Calculated properties

Formula, Symmetry, Method, Result
K3C4S, P3m1, r2SCAN+rVV10, smallest principal value of ħω_p 0.05 eV; second-largest principal plasma energy ħω_p as a fraction of the largest 1; flat-surface absorptance averaged over the solar spectrum 65 %; daylight transmittance at a film thickness of 10 nm 96 %; LSPR quality factor −ε′/ε″ (λ = 1064 nm) 0.95; R(1064 nm) 64 %
cubic perovskite CaNiH3, -, r²SCAN, smallest principal value of ħω_p 5.23 eV; second-largest principal plasma energy ħω_p as a fraction of the largest 1; flat-surface absorptance averaged over the solar spectrum 39 %; daylight transmittance at a film thickness of 200 nm 6 %; LSPR quality factor −ε′/ε″ (λ = 555 nm) 0.00; R(555 nm) 13 %